Computed values

trigonal PbBiInSn₆Te₉ (space group P3)
functional: DFT (r2SCAN)
magnetic moment: 0.00 μB/atom

monoclinic LaSiTe₃ (space group P2₁/c)
functional: r²SCAN+rVV10
magnetic moment: 0.00 μB/atom

cryolite-type Na₃ScCl₆
functional: r²SCAN+rVV10
magnetic moment: 0.00 μB/atom

Zr7C6 (space group R-3m)
functional: DFT (r2SCAN)
remark: the magnetic order is undecided
magnetic moment: 0.00 μB/atom

hexagonal TiW₃N₆ (space group P6₃/mcm)
functional: DFT (r2SCAN)
magnetic moment: 0.00 μB/atom

tetragonal YBi₂CuO₄Br₂ (space group I-4m2)
functional: hybrid DFT (HSE06)
magnetic moment: 0.00 μB/atom

hexagonal CaHg₂F₆ (space group P-62m)
functional: r²SCAN+rVV10
magnetic moment: 0.00 μB/atom

cubic calcium pyrotantalate (space group Fd-3m)
functional: PBE0
magnetic moment: 0.00 μB/atom

beta-silver iodide
functional: DFT (r2SCAN)
magnetic moment: 0.00 μB/atom

B2SeS (space group P2/m)
functional: HSE06+D3
magnetic moment: 0.00 μB/atom

hexagonal ScNi₃Cu₂ (space group P6₃mc)
functional: DFT (r2SCAN)
magnetic moment: 0.00 μB/atom

monoclinic BiAlS₃ (space group Cm)
functional: r²SCAN+rVV10
magnetic moment: 0.00 μB/atom